DFT results

| Formula | Case | Theory | Remark | Workfunction [eV] |
|---|---|---|---|---|
| MnC₂N₂S₂ | 2D form | DFT-LDA | - | 4.86 |
| Nb₄SiS₄ | 2D form | AM05 | doubtful | 5.33 |
| rhodium dioxide (RhO₂) | 2D form | GGA-PBE | - | 6.95 |
| GaInSTe₂ | 2D form, constrained to the InSbSTe₂ lattice | GGA-PBE | doubtful | 5.29 |
| LiC12 | sheet | optB88-vdW | - | 3.58 |
| Re₂TaS₅Se | 2D form, +1.2% in-plane uniaxial strain perpendicular to the shortest lattice vector | r2SCAN meta-GGA | doubtful | 4.80 |
| iron(II) selenide (FeSe) | 2D form | DFT-LDA | doubtful | 4.54 |
| Ge | sheet | GGA-PBE | - | 4.78 |
| VAlTe₄ | 2D form | HSE06 hybrid DFT | doubtful: this k-mesh is coarse for a metal | 5.31 |
| HfSe2 | sheet, on the lattice of HfS2 | GGA-PBEsol | - | 5.12 |
| SnCd₂GeS₄ | 2D form | DFT-LDA | doubtful | 4.38 |
| hafnium silicon telluride (HfSiTe) | 2D form, biaxial strain ε_∥ = +1% | optB88-vdW | - | 5.04 |
| zirconium ditelluride (ZrTe₂) | 2D form | rSCAN | - | 4.98 |
| TiSnSe4 | sheet, on the lattice of HfSnSe4 | r2SCAN meta-GGA | - | 6.03 |
| GaCuAsCl | 2D form | RPBE | doubtful | 4.49 |
| WNBr | 2D form | RPBE | doubtful | 5.34 |